With BEEF-vdW, we obtain for a neutral Vac_Sr center in SrIn₅ (P6/mmm) (36-atom simulation cell) (remark: doubtful) a mean density of states in a window of roughly ±0.4 eV centred on EF of 0.514 states/eV per atom.
Calculations on a neutral Cu_Al center (site 1 of 4) in Co₃Cu₃Al₈ (P-1) (28-atom simulation cell) with SOGGA11 yield a mean density of states in a window of roughly ±0.4 eV centred on EF of 0.446 states/eV per atom.
Calculations on the (100) surface of InAlAsSb (Pmn21) (15.1 Å film) with DFT (PBEsol) yield a surface energy σ of 0.52 J/m2.
With DFT (PBEsol), we obtain for a neutral S_Se center (site 2 of 3) in Zn₇SSe₆ (Imm2) (28-atom simulation cell) a calculated widest band gap in the vicinity of the Fermi level of 1.284 eV and a calculated E_LUMO − E_HOMO of 1.284 eV.
With HSE06 hybrid DFT, we obtain for KTlCdSnTe4 (I222) an effective mass of electrons of 0.31 m_e.
Calculations on a Hg_Zn center in ZnSn₂ (Fm-3m) (substitution level 1/8) with SevenNet-l3i5 (machine-learned potential) yield a substitution energy of 0.18 eV.
Calculations on a Lu_Sc center in Sc₃RuAl₃Sn₂ (P-62m) (substitution level 1/9) with HISS+SOC yield a mean density of states in a window of roughly ±0.4 eV centred on EF of 0.165 states/eV per atom.
With HSE06 hybrid DFT, we obtain for V₄Cr₅ (I4/mmm) a mean density of states in a window of roughly ±0.2 eV centred on EF of 0.585 states/eV per atom.
With DFT (PBEsol), we obtain for a USbSe(100) slab (P4/nmm) (4.1-Å-thick slab) a mean nearest-neighbour distance of 2.832 Å, an extent of the slab's atomic coordinates along the surface normal of 3.406 Å and a closest atom–atom distance of 2.778 Å.
Calculations on ordered InP₀.₄Sb₀.₆ (Cm) with mBEEF yield a calculated E_LUMO − E_HOMO of 0.000 eV.
Calculations on Cl substituting for Se (next to 3 Cu and 1 Ge) in Cu2GeSe3 (Cmc21) (1 in 18) with DFT (PBEsol) yield a calculated E_LUMO − E_HOMO of 0.000 eV.
Calculations on Nb₂WS₅Se (Cm) with vdW-DF yield a calculated energy gap of 0.00 eV.
Calculations on the (11-20) surface of HgAsP (P3m1) (10.5 Å film) with DFT-LDA (remark: doubtful: it includes the strain energy of another functional's geometry) yield a surface energy σ of 0.60 J/m2.
Calculations on IrPt4Ni5 (P4/mmm) with r2SCAN meta-GGA yield a mean density of states in a window of roughly ±0.4 eV centred on EF of 1.143 states/eV per atom, a spin polarization ratio near the Fermi energy of -33.74 % and a maximum spin magnetic moment on a single atom of 0.909 μ_B.
Calculations on an YLuS₃(110) slab (Cmcm) (10.7-Å-thick slab) with HSE06 hybrid DFT yield a calculated Eg^dir of 2.202 eV.
Calculations on an Ag_Cu center in PtNiCuAl₃ (P3m1) (substitution level 1/6) with DFT (PBEsol) yield a substitution energy of 0.61 eV.